First-principles data

Calculations on a Zn atom (neighbours O at 1.88 and 1.95 Å; H at 1.75 Å; nearest metal Ga at 2.83 Å; 1.74 Å from the defect) at an O vacancy holding one H (charge 0; as H on metal; the missing O was bonded to 2 In, 1 Ga and 1 Zn; nearest metals Zn at 1.7 Å, Ga at 1.9 Å, In at 2.3 Å, In at 2.6 Å and In at 3.9 Å) in amorphous InGaZnO4 of low density (5.24 g/cm³) with LAK on r2SCAN geometries (remark: a learned potential made the glass; this form is never the stable one in HSE06) yield a N_s↑ − N_s↓ in the atom's PAW sphere of 0.023 electrons, a spin-up minus spin-down p occupancy of the atom's PAW sphere of 0.039 electrons and a spin-up minus spin-down d occupation in the atom's PAW sphere of 0.011 electrons.